DFT results

Zr3Si3N8 (C2)
functional: PBEsol
mean distance from the Zr site to its 4 nearest neighbours: 2.091 Å